First-principles data

Within HSEsol, AuCuAl in P3m1, trigonal is found to have a volume of 14.3 Å³ per atom. Within r²SCAN, Ra2ZrSnO6 in Fm-3m, cubic (remark: doubtful) is found to have a hole effective mass (harmonic mean over directions) of 1.324 m_e. HfAlC2 in P4/mmm was studied in HISS (remark: without LO-TO splitting), where its highest-frequency Γ mode without LO–TO splitting equals 680 1/cm. Within GGA-PBEsol, Al5NP4 in R3m, rhombohedral (remark: without LO-TO splitting) is found to have a highest-frequency Γ mode without LO–TO splitting of 684 1/cm. Within optB86b-vdW, MgBi2Te4 in R-3m, rhombohedral (under +3.6% shear between [0001] and [1-100]) is found to have a calculated minimum direct band gap of 0.537 eV. Within DD-r²SCANH, PbSi4C5 in Imm2, orthorhombic is found to have a calculated VBM–CBM gap of 1.76 eV. Within GGA-PBEsol, YSc5AlN7 in R3m, rhombohedral (-2% uniaxial deformation along [1-100]) is found to have a strain energy per atom of 5.142 meV atom⁻¹ and an applied uniaxial stress (σ > 0 for tension) of -7.416 GPa. Within MACE-MPA-0 (machine-learned potential), Zr6ScGa2N3 in C2/m, monoclinic is found to have a volume of 16.8 Å³ per atom. Hf2TaSe2Te4 in P3m1 was studied in rVV10, where its wavenumber of the lowest-lying optical phonon at the Brillouin zone centre (negative if imaginary) equals 18.17 1/cm. FrAgS in Cmcm, orthorhombic was studied in rMS-RPBEl, where its volume equals 42.6 Å³ per atom. Ba2MgIn3 in Cm, monoclinic (+0.75% biaxial strain parallel to (001)) was studied in r²SCAN, where its lattice parameter a equals 12.38 Å, its unit-cell parameter b equals 5.275 Å, its length of lattice vector c equals 8.651 Å, its density equals 5.327 g/cc, its average nearest-neighbor distance ⟨d_NN⟩ equals 3.218 Å and its shortest Ba nearest-neighbour distance equals 3.578 Å. Within SevenNet-0 (machine-learned potential), Mg3AgGa2Al3 in P-62m is found to have a C44 of 9.77 GPa, a polycrystalline Poisson's ratio ν (Hill average) of 0.410, a longitudinal wave velocity of the polycrystalline aggregate of 4.404 km s⁻¹, a S-wave velocity of the polycrystalline material of 1.717 km s⁻¹ and a θ_D^el of 217.7 K. Within HSE, 10H-silicon carbide in P3m1, trigonal (+1% (10-10) biaxial strain, out-of-plane dimension fixed) is found to have a calculated minimum direct band gap of 4.095 eV. As measured, unstrained SiC (cubic, F-43m) has a smallest direct gap of 6.0 eV (300 K). Within HSE, TaW2Mo in Imm2, orthorhombic is found to have an average DOS within approximately ±0.2 eV of the Fermi level of 0.298 states/eV per atom and an average Fermi velocity of 8.864 10⁵ m/s. Within PET-MAD-S 1.6 (machine-learned potential), AgAuSn4Bi6 in P1, triclinic is found to have a volume of 37.7 Å³ per atom. β-Sn in I41/amd was studied in r²SCAN, where its product of resistivity and electron mean free path in the ab plane equals 8.519 10⁻¹⁶ Ω m² and its product of resistivity and electron mean free path along the c direction equals 9.605 10⁻¹⁶ Ω m².